First-principles data

Q: What does LAK on r2SCAN geometries give for ZnO (P63mc) with Be on 1.39% of the Zn sites (5.9×10²⁰ cm⁻³) (periodic array of neutral dopants, at the undoped r2SCAN lattice, no spin-orbit coupling) (remark: the same calculation in HSE06 missed its lab check)?
A: The computed energy gap change due to doping, between the band edges of host character is 0.030 eV.